Formula, Case, Theory, Remark, "per-molecule reaction energy ΔE_r (from the uncoated surface and gaseous reactant, ΔE_r < 0 favorable) [eV]"
bare Cu(111) substrate, "ordered monolayer of the thiol C10H5F17S (R-SH → RS* + ½ H2, R = 1H,1H,2H,2H-perfluorodecyl), areal density 3.04 nm⁻², 1-molecule supercell", optB88-vdW on rev-vdW-DF2 geometries, not checked against measurements; without the metal adatoms that real thiolates bind, -2.32